DFT (r2SCAN) gives wurtzite InN in P63mc a theoretical minimum direct band gap of 0.07 eV. In experiments on InN (P63mc), the band gap is 0.69 eV (wurtzite, 298 K).